When a Zn atom (bonded to 4 O; 3.76 Å from the defect) at an O vacancy (charge 0; the missing O was bonded to 1 In and 2 Ga; nearest metals Ga at 1.4 Å, Ga at 1.5 Å, In at 2.3 Å, In at 3.3 Å and In at 3.7 Å) in amorphous InGaZnO4 (cooled at 270 K/ps) is calculated with r2SCAN (remark: such values missed their lab check; a learned potential made the glass; includes a lasting rearrangement of the glass), the ⁶⁷Zn C_Q is 23.9 MHz and the asymmetry parameter of the nuclear quadrupole interaction is 0.21.